## Hf2TaNbC2N2 in R3m, 2 + 2 superlattice
DFT (PBE) results
DOS within ~0.4 eV of E$_F$: 0.305 states/eV per atom